First-principles data

| compound | case | method | remark | result |
|---|---|---|---|---|
| Si(OEt)4 adsorbed on chlorinated rutile TiO2(110), with 2.6 terminal Cl and 2.6 bridging Cl per nm² | associative (non-dissociative) adsorption at 0.87 nm⁻² | ωB97M-V//r2SCAN+rVV10 | not checked against measurements; depends on the slab's thickness | E$_{slab}$+ads − E$_{slab}$ − E$_{ads}$,free -1.22 eV |
| NH$_{2}$ on GaN(0001) with 0.75 F per top Ga atom | associative (non-dissociative) adsorption at 0.95 nm⁻² | rev-vdW-DF2//r2SCAN+rVV10 | not checked against measurements; the slab has an unscreened polarization field; a bond of the surface opens | E$_{slab}$+ads − E$_{slab}$ − E$_{ads}$,free -1.91 eV |
| SnCl4 adsorbed on bare cubic TaN(100), distorted | coverage 0.65 per nm², intact | vdW-DF2 | the same calculation in r2SCAN+rVV10 missed its lab check; partly dissociated, with a bond stretched by over 18%; the thin slab distorts; the surface is metastable, as it has a lower form; at best metastable, as a reacted form is lower in r2SCAN+rVV10 | E$_{slab}$+ads − E$_{slab}$ − E$_{ads}$,free -6.39 eV |
| N$_{2}$O/bixbyite-Y$_{2}$O$_{3}$(111) (clean surface) | associative (non-dissociative) adsorption at 0.52 nm⁻² | rev-vdW-DF2//r2SCAN+rVV10 | - | E$_{slab}$+ads − E$_{slab}$ − E$_{ads}$,free -0.44 eV |
| SiH3(NMe2) adsorbed on bare β-Si3N4(10-10) | coverage 0.76 per nm², intact | HSE06-D3//r2SCAN+rVV10 | not checked against measurements; at best metastable, as a reacted form is lower in r2SCAN+rVV10 | E$_{slab}$+ads − E$_{slab}$ − E$_{ads}$,free -2.83 eV |
| CO adsorbed on fluorinated MgO(111), with 13.1 bridging F per nm² | coverage 1.09 per nm², intact | HSE06-D3//r2SCAN+rVV10 | not checked against measurements | E$_{slab}$+ads − E$_{slab}$ − E$_{ads}$,free -0.15 eV |
| HCOOH adsorbed on Ir(111) with an Cl precoverage of 7.8 nm⁻² | in-plane cell area 1.03 nm² | RPBE//rev-vdW-DF2 | the same calculation in rev-vdW-DF2 missed its lab check on clean surfaces; the search may have missed a lower arrangement of the layer | chemisorption or physisorption energy (negative if bound) 0.06 eV |
| NF3 adsorbed on bare Cu(100) | coverage 0.99 per nm², intact | rev-vdW-DF2 | the same calculation in r2SCAN+rVV10 missed its lab check; at best metastable, as a reacted form is lower in r2SCAN+rVV10 | E$_{slab}$+ads − E$_{slab}$ − E$_{ads}$,free -0.15 eV |
| RuO$_{4}$ on the bare GaAs(110) surface | associative (non-dissociative) adsorption at 0.74 nm⁻² | rev-vdW-DF2//r2SCAN+rVV10 | the same calculation in r2SCAN+rVV10 missed its lab check; partly dissociated, with a bond stretched by over 18%; a bond of the surface opens | E$_{slab}$+ads − E$_{slab}$ − E$_{ads}$,free -2.20 eV |
| ethanethiol molecule adsorbed on the clean (110) surface of GaP | associative (non-dissociative) adsorption at 0.80 nm⁻² | r2SCAN+rVV10 | this method missed its lab check | E$_{slab}$+ads − E$_{slab}$ − E$_{ads}$,free -1.14 eV |
| CO(ads) on (Al,Ir)-terminated IrAl(110) with I preadsorbed at 4.9 nm⁻² | in-plane cell area 1.02 nm² | r2SCAN+rVV10//rev-vdW-DF2 | the same calculation in rev-vdW-DF2 missed its lab check on clean surfaces | chemisorption or physisorption energy (negative if bound) -2.09 eV; change in E$_{ads}$ with respect to the pristine surface (positive = less strongly bound) 0.33 eV |
| HBr/Nb(110), clean surface | associative (non-dissociative) adsorption at 0.81 nm⁻² | RPBE | the same calculation in r2SCAN+rVV10 missed its lab check; at best metastable, as a reacted form is lower in r2SCAN+rVV10 | E$_{slab}$+ads − E$_{slab}$ − E$_{ads}$,free -0.01 eV |